Formula; System; Theory; Remark; lg(r_net / s⁻¹) per site, competing pathways excluded, T = 150 °C; lg(r_net / s⁻¹) per site, competing pathways excluded, T = 250 °C; lg(r_net / s⁻¹) per site, competing pathways excluded, T = 350 °C; lg(r_net / s⁻¹) per site, competing pathways excluded, T = 450 °C
amorphous SiO2 with a methylated surface, used as a model of SiOCH, having 2.8 Si-CH3 and 1.4 OH per square nanometer; reaction O-H* + HfCpCl3 → O-Hf(C5H5)Cl2* + HCl (HfCpCl3 = trichloro(cyclopentadienyl)hafnium), A = 1.45 nm², P = 10 Pa; transition-state theory on r²SCAN+rVV10; "this method missed its lab check on sticking probabilities; one patch of a glass that a learned potential made; the slab may have a lower form"; 2.1; 1.4; 0.8; 0.5